Simulation summary

Calculations on La6Co13In [I4/mcm] with r2SCAN yield an indium electric field gradient (Vzz) of -2.21 ×10²¹ V/m², a quadrupole asymmetry parameter for indium of 0.00, an absolute value of the nuclear quadrupole coupling constant of indium of 41.2 MHz and a highest-frequency In NQR line of 6.87 MHz. With r2SCAN, we obtain for Sc6RhO12 [R-3, rhombohedral] a scandium electric field gradient (Vzz) of -5.44 ×10²¹ V/m², a quadrupole asymmetry parameter for scandium of 0.46, an absolute value of the nuclear quadrupole coupling constant of scandium of 28.9 MHz, a highest-frequency Sc NQR line of 6.06 MHz, a rhodium electric field gradient (Vzz) of 1.97 ×10²¹ V/m² and a quadrupole asymmetry parameter for rhodium of 0.11. With r2SCAN, we obtain for LaZn2PN4 [I-42m] a lanthanum electric field gradient (Vzz) of 10.6 ×10²¹ V/m², a quadrupole asymmetry parameter for lanthanum of 0.00, an absolute value of the nuclear quadrupole coupling constant of lanthanum of 52.8 MHz, a highest-frequency La NQR line of 11.3 MHz, a zinc electric field gradient (Vzz) of 8.29 ×10²¹ V/m² and a quadrupole asymmetry parameter for zinc of 0.00. With r2SCAN, we obtain for GeO2 [I-4m2] a germanium electric field gradient (Vzz) of 1.46 ×10²¹ V/m², a quadrupole asymmetry parameter for germanium of 0.11, an absolute value of the nuclear quadrupole coupling constant of germanium of 6.91 MHz and a highest-frequency Ge NQR line of 1.15 MHz. With r2SCAN, we obtain for V4GeSiN2 [P-6m2, hexagonal] a germanium electric field gradient (Vzz) of -19.2 ×10²¹ V/m², a quadrupole asymmetry parameter for germanium of 0.00, an absolute value of the nuclear quadrupole coupling constant of germanium of 91.1 MHz, a highest-frequency Ge NQR line of 15.2 MHz, a silicon electric field gradient (Vzz) of -7.49 ×10²¹ V/m² and a quadrupole asymmetry parameter for silicon of 0.00. With r2SCAN, we obtain for NdPdAs [P63/mmc, hexagonal] an arsenic electric field gradient (Vzz) of -6.87 ×10²¹ V/m², a quadrupole asymmetry parameter for arsenic of 0.00, an absolute value of the nuclear quadrupole coupling constant of arsenic of 51.6 MHz and a highest-frequency As NQR line of 25.8 MHz. With r2SCAN, we obtain for K2B12H12 [Fm-3, cubic] a potassium electric field gradient (Vzz) of 0.00 ×10²¹ V/m², a boron electric field gradient (Vzz) of -0.74 ×10²¹ V/m², a quadrupole asymmetry parameter for boron of 0.09, an absolute value of the nuclear quadrupole coupling constant of boron of 0.726 MHz, a highest-frequency B NQR line of 0.363 MHz and a hydrogen electric field gradient (Vzz) of 1.96 ×10²¹ V/m². With r²SCAN+rVV10, we obtain for C16H14CdO7 [P-1, triclinic] a cadmium electric field gradient (Vzz) of 10.9 ×10²¹ V/m² and a quadrupole asymmetry parameter for cadmium of 0.71. Calculations on Ca2InBi4 [I4/mmm, tetragonal] with r²SCAN+rVV10 yield a calcium electric field gradient (Vzz) of -0.79 ×10²¹ V/m², a quadrupole asymmetry parameter for calcium of 0.97, an absolute value of the nuclear quadrupole coupling constant of calcium of 0.781 MHz, a highest-frequency Ca NQR line of 0.150 MHz, an indium electric field gradient (Vzz) of 4.08 ×10²¹ V/m² and a quadrupole asymmetry parameter for indium of 0.00. With r2SCAN, we obtain for RuRhSn4 [I4/mcm, tetragonal] a ruthenium electric field gradient (Vzz) of 2.07 ×10²¹ V/m², a quadrupole asymmetry parameter for ruthenium of 0.00, an absolute value of the nuclear quadrupole coupling constant of ruthenium of 23.0 MHz, a highest-frequency Ru NQR line of 6.90 MHz, a rhodium electric field gradient (Vzz) of -2.02 ×10²¹ V/m² and a quadrupole asymmetry parameter for rhodium of 0.00. Calculations on LaPdPtSb2 [P4/nmm, tetragonal] with r2SCAN yield a lanthanum electric field gradient (Vzz) of 1.58 ×10²¹ V/m², a quadrupole asymmetry parameter for lanthanum of 0.00, an absolute value of the nuclear quadrupole coupling constant of lanthanum of 7.85 MHz, a highest-frequency La NQR line of 1.68 MHz, a palladium electric field gradient (Vzz) of -1.61 ×10²¹ V/m² and a quadrupole asymmetry parameter for palladium of 0.00. Calculations on Cs3Sb [P63/mmc, hexagonal] with r²SCAN+rVV10 yield an antimony electric field gradient (Vzz) of 2.94 ×10²¹ V/m², a quadrupole asymmetry parameter for antimony of 0.00, an absolute value of the nuclear quadrupole coupling constant of antimony of 38.7 MHz and a highest-frequency Sb NQR line of 11.6 MHz. With r2SCAN, we obtain for CuAu3Zn2 [Cmmm, orthorhombic] a copper electric field gradient (Vzz) of 0.37 ×10²¹ V/m², a quadrupole asymmetry parameter for copper of 0.23, an absolute value of the nuclear quadrupole coupling constant of copper of 1.97 MHz and a highest-frequency Cu NQR line of 0.991 MHz. Calculations on TlMnGaSe3 [P21/m] with r²SCAN+rVV10 yield a gallium electric field gradient (Vzz) of -7.73 ×10²¹ V/m², a quadrupole asymmetry parameter for gallium of 0.43, an absolute value of the nuclear quadrupole coupling constant of gallium of 32.0 MHz and a highest-frequency Ga NQR line of 16.5 MHz. Calculations on KMnSnCl5 [C2/c, monoclinic] with r²SCAN+U+rVV10 yield a potassium electric field gradient (Vzz) of 2.06 ×10²¹ V/m², a quadrupole asymmetry parameter for potassium of 0.10, an absolute value of the nuclear quadrupole coupling constant of potassium of 3.01 MHz, a highest-frequency K NQR line of 1.51 MHz, a manganese electric field gradient (Vzz) of 1.78 ×10²¹ V/m² and a quadrupole asymmetry parameter for manganese of 0.59. With r2SCAN, we obtain for BaMgAsF [P4/nmm, tetragonal] a fluorine electric field gradient (Vzz) of 0.22 ×10²¹ V/m² and a quadrupole asymmetry parameter for fluorine of 0.00. Calculations on Tl3TiSb3S8 [R-3m, rhombohedral] with r²SCAN+rVV10 yield a thallium electric field gradient (Vzz) of -11.0 ×10²¹ V/m², a quadrupole asymmetry parameter for thallium of 0.38, a titanium electric field gradient (Vzz) of 0.74 ×10²¹ V/m², a quadrupole asymmetry parameter for titanium of 0.00, an absolute value of the nuclear quadrupole coupling constant of titanium of 4.40 MHz and a highest-frequency Ti NQR line of 0.943 MHz. With r2SCAN, we obtain for DyZnAl [P63/mmc, hexagonal] a zinc electric field gradient (Vzz) of 6.02 ×10²¹ V/m², a quadrupole asymmetry parameter for zinc of 0.00, an absolute value of the nuclear quadrupole coupling constant of zinc of 17.8 MHz, a highest-frequency Zn NQR line of 5.33 MHz, an aluminum electric field gradient (Vzz) of 2.27 ×10²¹ V/m² and a quadrupole asymmetry parameter for aluminum of 0.00. With r2SCAN, we obtain for Ca2TaNbN4 [P2/m, monoclinic] a tantalum electric field gradient (Vzz) of -4.36 ×10²¹ V/m², a quadrupole asymmetry parameter for tantalum of 0.31, an absolute value of the nuclear quadrupole coupling constant of tantalum of 334 MHz, a highest-frequency Ta NQR line of 71.0 MHz, a niobium electric field gradient (Vzz) of -2.68 ×10²¹ V/m² and a quadrupole asymmetry parameter for niobium of 0.10. With r2SCAN, we obtain for La2Co2Ga2N [C2/m, monoclinic] a lanthanum electric field gradient (Vzz) of 3.46 ×10²¹ V/m², a quadrupole asymmetry parameter for lanthanum of 0.71, an absolute value of the nuclear quadrupole coupling constant of lanthanum of 17.2 MHz, a highest-frequency La NQR line of 3.50 MHz, a cobalt electric field gradient (Vzz) of -2.38 ×10²¹ V/m² and a quadrupole asymmetry parameter for cobalt of 0.52. With r2SCAN, we obtain for Sc4SnGeN [Cmcm, orthorhombic] a nitrogen electric field gradient (Vzz) of 2.48 ×10²¹ V/m², a quadrupole asymmetry parameter for nitrogen of 0.00, an absolute value of the nuclear quadrupole coupling constant of nitrogen of 1.23 MHz and a highest-frequency N NQR line of 0.920 MHz. With r2SCAN, we obtain for CmPd3 [Pm-3m, cubic] a palladium electric field gradient (Vzz) of -11.0 ×10²¹ V/m², a quadrupole asymmetry parameter for palladium of 0.02, an absolute value of the nuclear quadrupole coupling constant of palladium of 176 MHz and a highest-frequency Pd NQR line of 52.9 MHz. Calculations on hexagonal Cs2NaFeF6 [R-3m, rhombohedral] with r²SCAN+U yield a sodium electric field gradient (Vzz) of 0.067 ×10²¹ V/m², a quadrupole asymmetry parameter for sodium of 0.00, an absolute value of the nuclear quadrupole coupling constant of sodium of 0.169 MHz and a highest-frequency Na NQR line of 0.085 MHz. Calculations on Cu6NbVTe8 [P-42m, tetragonal] with r²SCAN+rVV10 yield a niobium electric field gradient (Vzz) of 0.081 ×10²¹ V/m², a quadrupole asymmetry parameter for niobium of 0.00, an absolute value of the nuclear quadrupole coupling constant of niobium of 0.624 MHz, a highest-frequency Nb NQR line of 0.104 MHz, a vanadium electric field gradient (Vzz) of -0.06 ×10²¹ V/m² and a quadrupole asymmetry parameter for vanadium of 0.00. With r2SCAN, we obtain for Ba(IO3)2·H2O [C2/c] a barium electric field gradient (Vzz) of 10.2 ×10²¹ V/m², a quadrupole asymmetry parameter for barium of 0.10, an absolute value of the nuclear quadrupole coupling constant of barium of 58.3 MHz, a highest-frequency Ba NQR line of 29.2 MHz, a hydrogen electric field gradient (Vzz) of 3.71 ×10²¹ V/m² and a quadrupole asymmetry parameter for hydrogen of 0.12. With r²SCAN+U, we obtain for YTi2O5 [Pmmn, orthorhombic] an yttrium electric field gradient (Vzz) of -9.28 ×10²¹ V/m², a quadrupole asymmetry parameter for yttrium of 0.56, a titanium electric field gradient (Vzz) of 2.70 ×10²¹ V/m², a quadrupole asymmetry parameter for titanium of 0.89, an absolute value of the nuclear quadrupole coupling constant of titanium of 16.1 MHz and a highest-frequency Ti NQR line of 3.16 MHz. Calculations on Ca3SbP [Cmcm, orthorhombic] with r²SCAN+rVV10 yield an antimony electric field gradient (Vzz) of 10.4 ×10²¹ V/m², a quadrupole asymmetry parameter for antimony of 0.90, an absolute value of the nuclear quadrupole coupling constant of antimony of 136 MHz, a highest-frequency Sb NQR line of 36.6 MHz, a phosphorus electric field gradient (Vzz) of -1.06 ×10²¹ V/m² and a quadrupole asymmetry parameter for phosphorus of 0.65. With r2SCAN, we obtain for Y2IrPd3Ge4 [P-4m2] an yttrium electric field gradient (Vzz) of 2.37 ×10²¹ V/m² and a quadrupole asymmetry parameter for yttrium of 0.20. With r2SCAN, we obtain for Mg2Pd2In [R-3m, rhombohedral] a magnesium electric field gradient (Vzz) of 0.35 ×10²¹ V/m², a quadrupole asymmetry parameter for magnesium of 0.00, an absolute value of the nuclear quadrupole coupling constant of magnesium of 1.70 MHz, a highest-frequency Mg NQR line of 0.510 MHz, a palladium electric field gradient (Vzz) of -4.91 ×10²¹ V/m² and a quadrupole asymmetry parameter for palladium of 0.00. Calculations on SrBiMn2O6 [I4mm, tetragonal] with r²SCAN+U yield a strontium electric field gradient (Vzz) of 1.99 ×10²¹ V/m², a quadrupole asymmetry parameter for strontium of 0.00, an absolute value of the nuclear quadrupole coupling constant of strontium of 14.7 MHz, a highest-frequency Sr NQR line of 2.45 MHz, a bismuth electric field gradient (Vzz) of -27.9 ×10²¹ V/m² and a quadrupole asymmetry parameter for bismuth of 0.00. With r2SCAN, we obtain for SrMg6Ag2 [P4/mmm, tetragonal] a strontium electric field gradient (Vzz) of 2.28 ×10²¹ V/m², a quadrupole asymmetry parameter for strontium of 0.00, an absolute value of the nuclear quadrupole coupling constant of strontium of 16.8 MHz, a highest-frequency Sr NQR line of 2.80 MHz, a silver electric field gradient (Vzz) of -4.45 ×10²¹ V/m² and a quadrupole asymmetry parameter for silver of 0.00. With r2SCAN, we obtain for Y5In4Al [P4/mmm, tetragonal] an aluminum electric field gradient (Vzz) of 0.10 ×10²¹ V/m², a quadrupole asymmetry parameter for aluminum of 0.00, an absolute value of the nuclear quadrupole coupling constant of aluminum of 0.371 MHz and a highest-frequency Al NQR line of 0.111 MHz.